Computed values

Formula; Symmetry; Theory; Unscreened plasma energy of free electrons [eV]; Least unscreened plasma energy over polarisations [eV]; Lowest plasmon [eV]; Plasmonic quality −ε1/ε2 at 633 nm; Sunlight absorbed by an opaque piece [%]; Daylight through a 10 nm film [%]
scandium nickel silicide Sc3Ni11Si4; P63/mmc; DFT (r2SCAN); 1.99; 1.72; 16.47; 0.31; 36; 22